When gaseous Ga(OH)(Me-amd)2 (name: bis(N,N'-dimethylacetamidinato)(hydroxo)gallium) is calculated with r2SCAN-D4//ωB97X-D3(BJ) (remark: not checked against measurements; the ion is at best metastable), the anion vertical detachment energy (the anion is rearranged) is 2.45 eV. When gaseous BCl2(NC4H8) (name: dichloro(pyrrolidino)borane) is calculated with r2SCAN-D4//ωB97X-D3(BJ) (remark: not checked against measurements; the ion is at best metastable), the anion vertical detachment energy is 0.85 eV.